{"compound": "Rh5Al", "space_group": "Cmmm", "system": "(100) surface, 11.3 Å film", "method": "DFT-PBEsol", "near-Fermi-level density of states (DOS, window half-width ≈ 0.2 eV) [states/eV per atom]": 1.315}
{"compound": "V4GeSiN2", "space_group": "P-6m2", "method": "r2SCAN+D3(BJ)-ATM+SOC", "near-Fermi-level density of states (DOS, window half-width ≈ 0.2 eV) [states/eV per atom]": 0.816}
{"compound": "Sn2Ag4La3Ge2(110)", "space_group": "C2/m", "system": "d_slab = 12.9 Å", "method": "DFT-PBEsol", "near-Fermi-level density of states (DOS, window half-width ≈ 0.2 eV) [states/eV per atom]": 0.610}
{"compound": "ZnYMgCa(110)", "space_group": "P4mm", "system": "d_slab = 10.1 Å", "method": "HSE12s", "near-Fermi-level density of states (DOS, window half-width ≈ 0.2 eV) [states/eV per atom]": 0.645}
{"compound": "Pd8Zn2Sb", "space_group": "C2/m", "system": "(110) surface, 11.6 Å film", "method": "r2SCAN+SOC", "near-Fermi-level density of states (DOS, window half-width ≈ 0.2 eV) [states/eV per atom]": 0.447}
{"compound": "Fe2LaPN(100)", "space_group": "Cmcm", "system": "d_slab = 5.6 Å", "method": "DFT-PBEsol", "near-Fermi-level density of states (DOS, window half-width ≈ 0.2 eV) [states/eV per atom]": 0.999}
{"compound": "GaRhO4(100)", "space_group": "I4_1md", "system": "d_slab = 9.5 Å", "method": "DFT-r2SCAN", "near-Fermi-level density of states (DOS, window half-width ≈ 0.2 eV) [states/eV per atom]": 0.835}
{"compound": "NiIrY2", "space_group": "P2_1/m", "method": "optPBE-vdW", "near-Fermi-level density of states (DOS, window half-width ≈ 0.2 eV) [states/eV per atom]": 0.588}
{"compound": "InAg2(101)", "space_group": "I4_1/amd", "system": "d_slab = 8.2 Å", "method": "DFT-HSE06", "remark": "doubtful", "near-Fermi-level density of states (DOS, window half-width ≈ 0.2 eV) [states/eV per atom]": 0.330}
{"compound": "Fe3Ga2", "space_group": "R-3m", "method": "HSE12", "remark": "doubtful: the cells may be in different spin or electronic states, so their differences needn't come from the stated change", "near-Fermi-level density of states (DOS, window half-width ≈ 0.2 eV) [states/eV per atom]": 0.193, "spin polarization P close to the Fermi level [%]": -13.37, "largest atomic spin magnetic moment [Bohr magnetons]": 2.979}
{"compound": "Ti2BN(001)", "space_group": "Cmcm", "system": "d_slab = 4.5 Å", "method": "DFT-HSE06", "near-Fermi-level density of states (DOS, window half-width ≈ 0.2 eV) [states/eV per atom]": 0.308}
{"compound": "IrTaSr", "space_group": "P4/nmm", "method": "DFT-HSE06", "near-Fermi-level density of states (DOS, window half-width ≈ 0.2 eV) [states/eV per atom]": 0.503}